{"compound": "TiO", "space_group": "P-62m", "method": "r2SCAN", "net magnetic moment [μB/atom]": 0.00}